First-principles data

Zr₅O₂(221̄) (C2/c), slab: large by r2SCAN meta-GGA -> energy of hydrogen adsorption with the regularized-restored SCAN (r²SCAN) functional -1.42 eV